First-principles data

- Zr3C2Si (space group P63/mmc): r²SCAN density of states N(E) averaged over approximately EF ± 0.4 eV 0.277 states/eV per atom
- Cu2Ti (space group P6/mmm): optB88-vdW density of states N(E) averaged over approximately EF ± 0.4 eV 0.757 states/eV per atom
- Pt5S3Se5Te2 (space group P3m1), biaxial ε∥ = -2%, (0001) plane: r²SCAN+D3(BJ) density of states N(E) averaged over approximately EF ± 0.4 eV 0.209 states/eV per atom, strain-induced change in total energy 9.450 meV per atom, half-trace of the in-plane stress tensor (compression negative) -3.536 GPa
- Sn2NbSr2BaO9 (space group P3m1): GGA-PBEsol (remark: doubtful: a missing or small moment may come from starting with too little spin, or none) density of states N(E) averaged over approximately EF ± 0.4 eV 0.230 states/eV per atom
- Pd4Ru3CoSi4 (space group I-42m): HSE density of states N(E) averaged over approximately EF ± 0.4 eV 0.370 states/eV per atom, degree of spin polarisation around EF -22.83 %, largest atomic spin magnetic moment 2.070 μB
- Cu5Rh (space group P2/m): optB88-vdW density of states N(E) averaged over approximately EF ± 0.4 eV 0.547 states/eV per atom
- MgP (space group P-62m): TASK density of states N(E) averaged over approximately EF ± 0.4 eV 0.165 states/eV per atom
- La5Si2O12 (space group C2/m): BEEF-vdW density of states N(E) averaged over approximately EF ± 0.4 eV 0.577 states/eV per atom